Ruddlesden-Popper Sr3Ti2O7, stress-free, space group I4/mmm, the ideal Ruddlesden-Popper cell's axes a ≤ b by DFT (LDA) (remark: the same calculation in PBEsol on the r2SCAN+rVV10 structure missed its lab check) -> optical permittivity along a 5.55, optical permittivity along b 5.55, optical permittivity along c 5.28
SrTiO3 perovskite, (110) film clamped to the lattice of SrRuO3, space group Cc, pseudocubic axes a ≤ b by PBEsol on r²SCAN+rVV10 geometries (remark: this method missed its lab check; its symmetry isn't settled) -> optical permittivity along a 6.22, optical permittivity along b 6.22, optical permittivity along c 6.11
Y-substituted rutile TiO2 (8-f.u. supercell, 2 Y_Ti, 1 oxygen vacancy), lowest arrangement found, (110) film clamped to the lattice of MoO2, space group C2, the ideal rutile cell's axes a ≤ b by DFT-PBEsol (remark: the same calculation in PBEsol on the r2SCAN+rVV10 structure missed its lab check; the rutile cell is partly reconstructed; functionals give different space groups; for one orientation of the dopants) -> optical permittivity along a 5.12, optical permittivity along b 5.12, optical permittivity along c 5.61
Al-substituted rutile TiO2 (16-f.u. supercell, 2 Al_Ti, 1 oxygen vacancy), lowest arrangement found, (110) film strained 50% of the way to the lattice of SnO2, space group Cm, the ideal rutile cell's axes a ≤ b by PBEsol on r²SCAN+rVV10 geometries (remark: this method missed its lab check; the rutile cell can't hold a distortion that may lower it; for one orientation of the dopants) -> optical permittivity along a 6.19, optical permittivity along b 6.19, optical permittivity along c 7.11
perovskite SrTiO3 with 3 Ti replaced by Hf in a supercell of 8 formula units, one quasi-random cell, stress-free, space group P1, pseudocubic axes a ≤ b ≤ c by PBEsol on r²SCAN+rVV10 geometries (remark: this method missed its lab check) -> optical permittivity along a 5.32, optical permittivity along b 5.33, optical permittivity along c 5.37
anatase TiO2 with 1 Be for Ti and 1 O vacancy in 16 formula units, lowest arrangement found, stress-free, space group P1, the ideal anatase cell's axes a ≤ b by PBEsol on r²SCAN+rVV10 geometries (remark: this method missed its lab check) -> optical permittivity along a 6.36, optical permittivity along b 6.24, optical permittivity along c 5.81
rutile-structured TiO2, (110) film strained 25% of the way to the lattice of RhO2, space group Cmmm, the ideal rutile cell's axes a ≤ b by DFT (LDA) (remark: the same calculation in PBEsol on the r2SCAN+rVV10 structure missed its lab check) -> optical permittivity along a 7.55, optical permittivity along b 7.55, optical permittivity along c 8.88
perovskite SrTiO3 with 1 Ti replaced by Zr in a supercell of 4 formula units, (110) film clamped to the lattice of SrRuO3, space group P1, pseudocubic axes a ≤ b by DFT-PBEsol (remark: the same calculation in PBEsol on the r2SCAN+rVV10 structure missed its lab check; for one orientation of the dopants) -> optical permittivity along a 5.62, optical permittivity along b 5.62, optical permittivity along c 5.63